LiYF4 in I41/a
functional: r²SCAN
r2SCAN anisotropy ratio (max/min) of the lattice thermal conductivity κ<sub>L</sub> at room temperature: 1.3
lattice thermal conductivity along the least conductive direction at room temperature (r2SCAN): 5.19 W/m-K
⟨Γ/ω⟩ (phonon BTE, r2SCAN, 300 K): 2.1 %
highest principal lattice thermal conductivity (LTC) at room temperature from an r2SCAN phonon BTE calculation: 6.79 W/m-K
phonon mean free path at 50% cumulative lattice thermal conductivity at room temperature (BTE, r2SCAN): 30.0 nm
isotope-pure κ<sub>ph</sub> at room temperature, averaged over directions (BTE, r2SCAN): 5.74 W/m-K

monoclinic IrSb<sub>2</sub> in P2<sub>1</sub>/c
functional: r²SCAN
r2SCAN anisotropy ratio (max/min) of the lattice thermal conductivity κ<sub>L</sub> at room temperature: 1.3
lattice thermal conductivity along the least conductive direction at room temperature (r2SCAN): 15.39 W/m-K
mean relative phonon linewidth at room temperature (r2SCAN): 0.2 %
highest principal lattice thermal conductivity (LTC) at room temperature from an r2SCAN phonon BTE calculation: 20.05 W/m-K
phonon mean free path at 50% cumulative lattice thermal conductivity at room temperature (BTE, r2SCAN): 96.3 nm
isotope-pure κ<sub>ph</sub> at room temperature, averaged over directions (BTE, r2SCAN): 18.51 W/m-K

wurtzite AlN in P6<sub>3</sub>mc
functional: r²SCAN
r2SCAN anisotropy ratio (max/min) of the lattice thermal conductivity κ<sub>L</sub> at room temperature: 1.1
lattice thermal conductivity along the least conductive direction at room temperature (r2SCAN): 311.96 W/m-K
⟨Γ/ω⟩ (phonon BTE, r2SCAN, 300 K): 0.2 %
highest principal lattice thermal conductivity (LTC) at room temperature from an r2SCAN phonon BTE calculation: 349.64 W/m-K
phonon mean free path at 50% cumulative lattice thermal conductivity at room temperature (BTE, r2SCAN): 272.6 nm
isotope-pure κ<sub>ph</sub> at room temperature, averaged over directions (BTE, r2SCAN): 337.40 W/m-K